Calculated properties

Formula	Space group	Theory	Result
Co3 In6 Ni6 Rb2 Sn5	R-3m	r²SCAN+rVV10	density 7.35 g/cm³; cohesive energy 3.76 eV/atom; states at Fermi level 0.409 per eV per atom
CsTa4Si8N16	P-6m2	r²SCAN+rVV10	formation energy -1.28 eV/atom